## W(CO)6/GaN(0001) with OH and H2O on the top-layer Ga atoms in a 3:1 ratio, coverage 0.95 × 10¹⁴ cm⁻², molecular state
HSE06-D3//r2SCAN+rVV10 results
remark: not checked against measurements; the slab has an unscreened polarization field; the surface is metastable, as it has a lower form
adsorption energy (negative if bound): -0.46 eV